Simulation summary

Crystal & Space group & System & Theory & Remark & Result \\
\hline
rhombohedral Be₆NiZn(112̄0) surface & R3̄m, #166 & 5.5 Å film & DFT (PBEsol) & - & surface energy 1.87 J/m2 \\
orthorhombic Ba₂Pt₅Cu₅ & Pmmm, #47 & - & DFT (PBEsol) & - & density of states within about 0.4 eV of the Fermi level 0.410 states/eV per atom \\
triclinic V₂Ni₈AlGa & P1̄, #2 & - & DFT (r2SCAN) & - & energy of formation -0.27 eV/atom \\
rhombohedral Mg₂Cd₃S₄Te & R3m, #160 & - & mBEEF & - & hole mass (harmonic mean over directions) 0.525 m_e \\
orthorhombic YPtAl(010) surface & Pnma, #62 & 6.6 Å film & DFT (PBEsol) & - & density of states within about 0.2 eV of the Fermi level 0.855 states/eV per atom \\
orthorhombic Pb₂Sn₂SeSTe₂ & Pmm2, #25 & - & SG4 & doubtful: the cell and its end members may not have kept one structure & energy of mixing from PbSnSeTe and PbSnSTe in the Pmm2 structure 6.943 meV/atom \\
trigonal Ta₂WMoC₄(112̄0) surface & P3m1, #156 & 5.9 Å film & DFT (r2SCAN) & - & work function 4.26 eV \\
BeTl₂SiTe₄ & - & (100) thin film, about 8 Å thick (on the ordered crystal's own axes) & hybrid DFT (HSE06) & - & electron affinity 4.66 eV \\
rhombohedral Zr₃VTe₈ & R3̄m, #166 & - & HSE06+D3(BJ) & - & largest spin moment on one atom 2.033 μB \\
Zr2TaSe5Te & Cm & sheet, 2 layers & r2SCAN+D3(BJ) & - & density of states within about 0.2 eV of the Fermi level 0.357 states/eV per atom \\
monoclinic Cd₂Zn₆Se₅STe₂ & Cm, #8 & - & DFT (PBEsol) & - & volume 24.7 Å³/atom \\
tetragonal Ru₄PdSi₅ & P4/mmm, #123 & - & WC & - & density of states within about 0.2 eV of the Fermi level 0.202 states/eV per atom \\
rhombohedral Ti₃NbC₂N₂ & R3m, #160 & S_{C} (next to 6 Ti), 1 in 8 & DFT (PBEsol) & - & density of states within about 0.4 eV of the Fermi level 0.358 states/eV per atom \\
cubic MgTiIrAl & F4̄3m, #216 & Tl_{Al}, 12.5% Tl & hybrid DFT (HSE06) & - & lattice constant a 6.230 Å; mean distance from the doped site to its 8 nearest neighbours 2.773 Å; change in volume per atom 1.632 % \\
tetragonal YCuSi & P4/nmm, #129 & - & HISS & - & density of states within about 0.4 eV of the Fermi level 0.234 states/eV per atom \\
hexagonal Sr₃MnN₃(0001) surface & P6₃/m, #176 & 10.4 Å film & hybrid DFT (HSE06) & doubtful: it includes the strain energy of another functional's geometry & surface energy 0.58 J/m2 \\
rhombohedral SrLaAsS(112̄0) surface & R3m, #160 & 8.6 Å film & hybrid DFT (HSE06) & - & surface energy 0.91 J/m2 \\
orthorhombic Hg₅O₄Br₂ & Ibam, #72 & Br_{Hg}⁰ (site 3 of 3), 44-atom cell & DFT (PBEsol) & - & mean outward shift of the defect site's first shell of neighbours -0.071 Å; largest shift of a host atom 0.310 Å \\
rhombohedral tantalum disulfide (TaS₂) & R3̄m, #166 & Ru_{Ta}, 12.5% Ru & vdW-DF-cx & - & density of states within about 0.4 eV of the Fermi level 0.362 states/eV per atom \\
L21 MnCu₂Al & - & - & hybrid DFT (HSE06) & doubtful: it includes the strain energy of another functional's geometry & energy of formation -0.18 eV/atom \\
triclinic Pt₄Cu₂Al₉ & P1̄, #2 & Al_{Cu}⁰, 30-atom cell, from the pure elements & MACE-MPA-0 (machine-learned potential) & - & defect formation energy 1.10 eV \\
trigonal Cs₂ThI₆(101̄0) surface & P3̄m1, #164 & 7.2 Å film & r2SCAN+rVV10 & - & electron affinity 2.28 eV \\
2H-CuGaO2 & P63/mmc & Ti substituting for Ga, 1 in 8 & DFT (PBEsol) & - & substitution energy -1.88 eV \\
Rh4CuAl5 & P4/mmm & (110) surface, 8.4 Å film & DFT (PBEsol) & - & work function 4.85 eV \\
LaGa2Ge2 & P-3m1 & (11-20) surface, 8.8 Å film & DFT (LDA) & - & density of states within about 0.2 eV of the Fermi level 0.493 states/eV per atom \\
monoclinic WIr₃Co₂ & C2/m, #12 & - & DFT (r2SCAN) & - & net moment 0.62 μB/atom \\
orthorhombic Ta₅Nb₃Si₆ & Amm2, #38 & - & DFT (PBEsol) & - & calculated band gap 0.00 eV \\
tetragonal Ca₂La₂Ag₈Si₇Ge & I4/mmm, #139 & close pair & hybrid DFT (HSE06) & doubtful: it includes the strain energy of another functional's geometry & interaction energy of the pair (negative for attraction) -0.023 eV \\
AcTlI & - & two-dimensional crystal & DFT (r2SCAN) & - & electron affinity 3.32 eV \\
Au5In2Sb2 & P-3m1 & (11-20) surface, 8.2 Å film & DFT (PBEsol) & - & surface energy 0.57 J/m2 \\
FrHPo & Amm2 & (010) surface, 9.4 Å film & HISS & - & calculated band gap 0.00 eV \\
rhombohedral La₄InGa₃(112̄0) surface & R3̄m, #166 & 5.3 Å film & hybrid DFT (HSE06) & doubtful: the cells may differ in a second way, such as a distortion that only some of them made, so their differences needn't come from the stated change & work function 2.92 eV \\